Calculations on Y6Ga2Al [Immm] (element: Al) with r²SCAN, with a core hole yield an average Al 2p3/2 binding energy (core-hole method) of 71.85 eV and a span of 2p3/2 XPS binding energies over all aluminum sites of 0.11 eV.

With AMSET without the carriers' screening of phonons (r²SCAN's bands fitted to HSE06's, with spin-orbit coupling), we obtain for Mg4ZnSe5 [R3m] an AMSET hole drift mobility at T = 900 K of 2 cm2/V·s, a (S²σ)_max for hole doping (AMSET, T = 900 K) of 3.7 μW/(cm K²), a p-type Seebeck coefficient S (10¹⁹ cm⁻³, 900 K, AMSET) of 470 uV/K, a maximum p-type thermoelectric figure of merit at 900 K (assumed κ_L) of 0.24, a hole mobility μ_h at 900 K along the second-highest-mobility axis (AMSET) of 3 cm2/V·s and a polar optical phonon scattering rate of holes in the pure crystal at 900 K of 432.9 per ps.

Calculations on La4CO3 [Cmmm] with DFT-r2SCAN yield a 300 K resistivity of 8-nm-wide square nanowires calculated with the r²SCAN functional of 40.0 micro-ohm cm.

With DFT-HSE06, we obtain for GeSi3O8 [P3_221] a V/N of 13.2 Å^3/atom.

With r²SCAN's bands fitted to HSE06's (with spin-orbit coupling), we obtain for AgZn2InSe4 [I-42m] an E_CBM − E_VBM of the bands used (HSE06+SOC) of 1.40 eV.

With DFT-r2SCAN, we obtain for ZrNi4Pt [F-43m] a bulk modulus B_0 of 217 GPa.

With r²SCAN, at 300 K with vibrations, we obtain for Sc3CBi [Pm-3m] an equilibrium volume at room temperature (r2SCAN + phonons) of 19.19 Å^3/atom.

With Boltzmann equation in r²SCAN+rVV10, we obtain for Mg2HgZnSe4 [I-42m] a fractional contribution of intermode tunnelling to κ_ph at room temperature from the phonon Boltzmann equation in r2SCAN of 4.13 %, a r2SCAN+rVV10 anisotropy ratio (max/min) of the lattice thermal conductivity at room temperature of 1.2, a smallest principal value of the lattice thermal conductivity tensor at room temperature from r²SCAN with van der Waals interactions of 2.08 W/m-K, an average frequency-normalised phonon broadening at room temperature from r2SCAN including dispersion interactions of 2.1 % and an isotropic average of the lattice thermal conductivity tensor at room temperature (Boltzmann transport, r2SCAN meta-GGA) of 2.36 W/m-K.

Calculations on Sr4CaO5 [R-3m] with DFT-HSE06 yield a theoretical minimum vertical gap between the valence and conduction bands of 4.98 eV.

With perturbation theory (r²SCAN), we obtain for Cu2Ta4O11 [C2/c] an ε_∞ (AMSET input) of 5.9.

With DFT-HSE06, we obtain for SrZnSnSe4 [Ama2] a theoretical minimum vertical gap between the valence and conduction bands of 2.69 eV and a theoretical SOC-corrected band gap of 2.58 eV. Measurements on SrZnSnSe4 (orthorhombic) find a band gap of 2.14 eV.

With r²SCAN+rVV10, we obtain for MgPd2 [Cmcm] a plasma frequency along the a axis of 5.47 eV, an ω_p,b of 5.03 eV, a c-axis plasma energy ħω_p of 4.63 eV and a largest plasma energy ħω_p along any direction of 5.47 eV.